Computed values

- NbVB6 (Cm): r2SCAN avg. NN distance at the Nb site (12 neighbors) 2.359 Å